First-principles data

- CaSnO2 (P4mm), on the lattice of PbSnO2: PBE+D3(BJ) (remark: without LO-TO splitting) highest Γ-point phonon frequency 474 cm-1
- tetragonal Ba2SrCaTi4O12 (I4/mmm, #139), +1% (110) biaxial strain: PET-OMat-S (machine-learned potential) volume 12.7 Å³/atom